DFT results

We ran GGA-PBEsol on orthorhombic TaNbO5 (space group Pmc21) (remark: doubtful: it includes the strain energy of another functional's geometry) and found that its mixing enthalpy with respect to Pbam Ta2O5 and Pbam Nb2O5 is 1.325 meV atom⁻¹. When monoclinic TaNb3O10 (space group Pm) is calculated with r²SCAN, the mixing enthalpy with respect to Pbam Ta2O5 and Pbam Nb2O5 is 0.749 meV atom⁻¹.